crystal & symmetry & case & method & remark & result & experiment \\
\hline
K2NiF4-type Ba$_2$RuO$_4$ & I4/mmm, tetragonal & (001) surface plane, 13.3 Å film & DFT (PBE) & - & surface energy σ 0.39 J m⁻² & - \\
Ga$_4$P$_2$SbAs & I-4, tetragonal & - & DFT (PBEsol) & - & crystal density 4.936 g cm⁻³; mean NN distance 2.406 Å; a-axis length 5.664 Å; lattice constant c 11.27 Å; mean separation ⟨d⟩ between arsenic and its 4 closest neighbors 2.471 Å; mean separation ⟨d⟩ between antimony and its 4 closest neighbors 2.596 Å & - \\
ThCoSi$_3$ & I4mm, tetragonal & (100) surface plane, 6.2 Å film & r2SCAN+rVV10 & - & near-Fermi-level density of states (DOS, window half-width ≈ 0.2 eV) 0.543 states/eV per atom & - \\
rock-salt lead telluride & Fm-3m, cubic & (110) surface plane, 9.3 Å film & r2SCAN meta-GGA & - & electron affinity χ 3.78 eV & PbTe (cubic, Fm-3m): electron affinity 4.6 eV (298 K) \\
Li$_3$Ag$_3$Sn$_2$ & Pmm2, orthorhombic & neutral vacant Sn site (site 1 of 2), under -1% of biaxial strain in the (001) plane (on the ordered crystal's own axes), 32-atom cell & DFT (PBEsol) & - & average displacement of first-nearest-neighbor atoms away from the defect site -0.024 Å; maximum host-atom displacement 0.161 Å & - \\
LiBGeO$_4$ & I-4, tetragonal & (100) surface plane, 4.5 Å film & HSE06 hybrid DFT & - & ionization potential (IP) 8.48 eV & - \\
Cs$_6$AuCuO$_2$ & P-6m2, hexagonal & neutral vacant Cs site (site 2 of 2), 30-atom cell & HSE06 hybrid DFT & doubtful & theoretical largest gap near E$_F$ 1.771 eV & - \\
Cs$_2$CoNiCl$_6$ & P-3m1, trigonal & neutral vacant Cl site, 30-atom cell & r2SCAN meta-GGA & - & net μ$_{spin}$ per cell 14 Bohr magnetons; highest spin moment of any atom 2.597 Bohr magnetons & - \\